First-principles data

According to transition-state theory on optB88-vdW//r2SCAN+rVV10, the reaction MeSO3H → O3SMe* + H* (by O-H scission, opening one of the surface's Si-O bonds; MeSO3H = methanesulfonic acid) on amorphous SiO2 film surface with an areal OH density of 4.1/nm² (1.45 nm² periodic slab, gas held at 10 Pa) (remark: r2SCAN+rVV10 missed its lab check on sticking probabilities; a lower path may exist; one patch of a glass that a learned potential made; the product can fall back, so it assumes a further step that takes 1 s; the slab has a lower form; with estimated vibrations) has a log10(r_net / s⁻¹) per site at 150 °C, competing reactions neglected of -4.5, a log10(r_net / s⁻¹) per site at 250 °C, competing reactions neglected of -4.3, a log10(r_net / s⁻¹) per site at 350 °C, competing reactions neglected of -6.2 and a log10(r_net / s⁻¹) per site at 450 °C, competing reactions neglected of -7.6.